First-principles data

## Sc₄Ir in P1̄, triclinic
vdW-DF3-opt1 results
N(E) within ~0.4 eV of EF: 1.115 states/eV per atom

## FeHfSb₂ in P3̄m1, trigonal
r2SCAN results
N(E) within ~0.4 eV of EF: 0.529 states/eV per atom
ω_max(Γ) of the simulation cell: 253.7 cm^-1